First-principles data

With RPBE, we obtain for a (001)-oriented surface of Mg₂ZrNi₂ in I4/mmm a ΔE_H (RPBE) of -0.08 eV, a ΔE_ads(CO) at the RPBE level of -0.64 eV and an E_ads(H) − E_ads(CO) (RPBE) of 0.56 eV. Calculations on a (100)-oriented surface of W₃ReSiAs₅ in Cm with RPBE yield a ΔE_H (RPBE) of -0.86 eV, a ΔE_S (RPBE) of -1.54 eV and a RPBE adsorption energy difference E_ads(H) − E_ads(S) of 0.68 eV. Calculations on a (105)-oriented surface of LaPtGe₂ in Immm with RPBE yield a ΔE_H (RPBE) of -0.14 eV, a ΔE_ads(CH₃) at the RPBE level of 0.71 eV and an E_ads(H) − E_ads(CH₃) (RPBE) of -0.85 eV. Calculations on a (112)-oriented surface of AcPd₂Si₂ in I4/mmm with RPBE yield a ΔE_H (RPBE) of -0.38 eV, a ΔE_ads(CO) at the RPBE level of -0.65 eV and an E_ads(H) − E_ads(CO) (RPBE) of 0.27 eV. With RPBE, we obtain for a (001)-oriented surface of RhCu₂Be₂ in P2/m a ΔE_H (RPBE) of -0.47 eV, a ΔE_N (RPBE) of -0.91 eV and a RPBE adsorption energy difference E_ads(H) − E_ads(N) of 0.44 eV. Calculations on a (11-21)-oriented surface of NdNiIn in P-62m with RPBE yield a ΔE_H (RPBE) of -0.59 eV, a ΔE_N (RPBE) of -0.67 eV and a RPBE adsorption energy difference E_ads(H) − E_ads(N) of 0.08 eV. With RPBE, we obtain for the (110) surface of ThUTe2 in P4/mmm a ΔE_H (RPBE) of -0.05 eV. Calculations on a (001)-oriented surface of Mg₄Rh₃PtAl in I4mm with RPBE yield a ΔE_H (RPBE) of -0.12 eV, a ΔE_ads(CO) at the RPBE level of -0.31 eV and an E_ads(H) − E_ads(CO) (RPBE) of 0.19 eV. Calculations on the (001) surface of ErRhIn5 in P4/mmm with RPBE yield a ΔE_H (RPBE) of 0.08 eV, a ΔE_ads(CH₃) at the RPBE level of 0.71 eV and an E_ads(H) − E_ads(CH₃) (RPBE) of -0.63 eV. Calculations on a (010)-oriented surface of ordered Cu₃Ga₀.₅Al₀.₅ in Pmm2 with RPBE yield a ΔE_H (RPBE) of -0.16 eV, a ΔE_ads(CH₃) at the RPBE level of 1.07 eV and an E_ads(H) − E_ads(CH₃) (RPBE) of -1.22 eV. Calculations on a (10-10)-oriented surface of BaRh₂ in P6₃/mmc with RPBE yield a ΔE_H (RPBE) of -0.77 eV. With RPBE, we obtain for the (112) surface of TaPt5Si in P4/mmm a ΔE_H (RPBE) of -0.32 eV, a ΔE_ads(CO) at the RPBE level of -1.14 eV and an E_ads(H) − E_ads(CO) (RPBE) of 0.82 eV. With RPBE, we obtain for a (100)-oriented surface of MgCu₄In in F-43m a ΔE_H (RPBE) of -0.18 eV, a ΔE_ads(CH₃) at the RPBE level of 0.99 eV and an E_ads(H) − E_ads(CH₃) (RPBE) of -1.17 eV. Calculations on a (113)-oriented surface of Ni₂RuZnGa₂ in Amm2 with RPBE yield a ΔE_H (RPBE) of -0.43 eV, a ΔE_ads(CH₃) at the RPBE level of 0.84 eV and an E_ads(H) − E_ads(CH₃) (RPBE) of -1.27 eV. Calculations on a (121)-oriented surface of Nd₃Ag₄Si₄ in Immm with RPBE yield a ΔE_H (RPBE) of -0.37 eV. Calculations on the (001) surface of ScPt3B in P4mm with RPBE yield a ΔE_H (RPBE) of -0.06 eV, a ΔE_ads(CH₃) at the RPBE level of 1.01 eV and an E_ads(H) − E_ads(CH₃) (RPBE) of -1.07 eV.